AlBSb2, nanosheet
functional: HSE06
theoretical Eg^dir: 1.540 eV

ordered Cd0.5Zn0.5Te (P3m1)
functional: LDA
theoretical Eg^dir: 0.390 eV

PbSe, nanosheet, uniaxial ΔL/L0 = -0.5% along the in-plane direction orthogonal to a shortest lattice vector
functional: HSE06
theoretical Eg^dir: 1.678 eV

MgSn5O6 (Cm), at 9 GPa
functional: PBE+D3(BJ)
remark: doubtful: the gap is so narrow that the bands may be crossed or inverted
theoretical Eg^dir: 0.547 eV

Ge2N2O (Cmc21)
functional: HSE06@PBE
theoretical Eg^dir: 4.419 eV

ordered AlP0.2As0.8 (Cm)
functional: HSE06@PBE
theoretical Eg^dir: 2.627 eV

ordered Sc0.5In0.25Ga0.25N (P3m1)
functional: B3LYP
theoretical Eg^dir: 2.752 eV

cubic perovskite HfCaO3
functional: r2SCAN
theoretical Eg^dir: 4.646 eV

ordered W0.25Mo0.75STe (Pm), biaxial ε∥ = -1.5%, (001) plane
functional: MS2
theoretical Eg^dir: 0.978 eV

Ga6TeSe2S3, sheet, +1.6% uniaxial strain along a shortest lattice vector
functional: LDA
theoretical Eg^dir: 1.655 eV

ordered PbS0.5Te0.5 (P4/mmm)
functional: HSEsol
theoretical Eg^dir: 0.475 eV

AgNaSe (P4/nmm), (001) biaxial strain, ε∥ = +1.5%, ε⊥ = 0
functional: r2SCAN
theoretical Eg^dir: 0.514 eV

ordered Sn0.5Si0.5O2 (P21), +3.6% strain along [100], no Poisson relaxation
functional: PBEsol
theoretical Eg^dir: 2.590 eV

GaSc5N6 (P3m1), in the unit cell of In5GaN6
functional: HSE06
theoretical Eg^dir: 3.250 eV

GeC3 (Pmm2)
functional: PBE0@PBE
theoretical Eg^dir: 1.964 eV

Ba3O2Se (I4/mmm), on the lattice of Ba3O2S
functional: HSE06@PBE
theoretical Eg^dir: 2.477 eV